Simulation summary

Compound; Symmetry; Case; Theory; Calculated VBM–CBM gap [eV]; observed
zinc-blende CdTe; F-43m; -; GW (G0W0 from PBE); 1.36; band gap = 1.45 eV (bulk)
Zn2HgSeTe2; P3m1, #156; ε_biax = -3.6% in the (0001) plane, all other strains zero; PBEsol0; 0.47; -